Computed values

## HfO$_{2}$ [Pca2$_{1}$], titanium on the hafnium site, charge -2, spin 1, about C1 symmetry, nucleus: Hf with 7 O at 2.06 to 2.28 Å, 3.51 Å from the atom with the most spin
PBEsol on HSE06 geometries results
remark: hardly checked against measurements for such a metal; the electron may be partly the host's own; the isotropic part lacks core polarization
isotropic component of the ¹⁷⁷Hf hyperfine tensor: 3.10 MHz
¹⁷⁷Hf anisotropic hyperfine parameter b (A∥ = a + 2b): 0.14 MHz